Simulation summary

Formula & System & Theory & Remark & Result \\
\hline
the reaction SiH2Cl2* → SiHCl2* + H* on Ru/Si-terminated CsCl-type RuSi(110) precovered with 16.5 Ru per nm² & 0.97 nm² cell & harmonic transition-state theory on r2SCAN+rVV10//rev-vdW-DF2 & the same calculation in rev-vdW-DF2 missed its lab check on clean surfaces' barriers; the surface itself rearranges; the program warned about an electronic state; no saddle was found on the path; further bonds break past the saddle & common logarithm of the reaction probability per molecule striking the surface from the gas at 300 °C 0.0 \\
O vacancy near the interface of HfO2/SiO2 on Si(001) (model 2) & 1.0 Å into amorphous SiO$_2$ from interface 3 (second SiO$_2$/HfO$_2$ interface), site bonded to 2 Si & hybrid DFT (HSE06) & one site in one model; not converged with the cell's size; this method missed its lab check & effective correlation energy U for defect charge q = +1 -0.96 eV \\
OsO$_4$ + N$_2$H$_4$ → OsO$_3$(NH$_2$NH)(OH) (addition, gas phase) & - & PBE0-D3(BJ)//ωB97X-D3(BJ) & not checked against measurements; part of the path wasn't followed, so the barrier may be higher & activation enthalpy at 298 K relative to the separated reactants on the singlet surface 85.6 kJ/mol \\
bilayer of a-Al$_2$O$_3$ on top of a-InGaZnO$_4$ & Ga atom (bonded to 4 O at 1.80 to 1.94 Å; bonded to the added O; 5.4 Å into the amorphous InGaZnO4 from the interface) at interstitial O (charge 0; 5.3 Å into the amorphous InGaZnO4 from the interface) in a stack & HSE06 ΔSCF & atoms' shifts narrowly missed their lab check; one small model of the interface; includes a wider rearrangement of the stack & E$_B$ − ⟨E$_B$⟩ for Ga 2p (average taken inside the amorphous InGaZnO$_4$ without the defect) 0.05 eV \\
ZnF2(110) & ligand transfer F* + Al(CH3)3 → CH3* + AlF(CH3)2, which hands CH3 to a top Zn atom (originally bonded to 5 F), 1.65 nm² cell & ωB97M-V//r2SCAN+rVV10 & not checked against measurements & ΔE$_{min}$ of the bound states found relative to the separated reactants -2.01 eV; energy of the separated products relative to the most strongly bound state found 2.18 eV \\
Si-Ti co-doped Pbcn HfO$_2$ (3.12 cat.% Si, 3.12 cat.% Ti) & fully relaxed, single Hf$_{30}$SiTiO$_{64}$ SQS & DFT (r2SCAN) & not checked against measurements & pseudocubic short-axis length 4.876 Å; middle pseudocubic lattice parameter 5.181 Å; largest of the three pseudocubic cell lengths 5.700 Å \\
amorphous indium zinc oxide with an atomic In:Zn ratio of 1:5 & Zn atom (bonded to 4 O; 3.41 Å from the defect) at an O vacancy (charge +2; the missing O was bonded to 2 In and 2 Zn; nearest metals Zn at 2.0 Å, In at 2.4 Å, Zn at 2.6 Å, In at 2.9 Å and Zn at 3.3 Å) & HSE06 on r2SCAN geometries & such values missed their lab check; a learned potential made the glass & electric quadrupole interaction constant C_Q(⁶⁷Zn) 22.6 MHz \\
(Zn, Mo)-codoped AlN in the rocksalt structure (25% and 8.33% of cation sites, respectively) & fully relaxed, single Al$_{32}$Zn$_{12}$Mo$_4$N$_{48}$ SQS & DFT (r2SCAN) & not checked against measurements & a lattice parameter 4.153 Å \\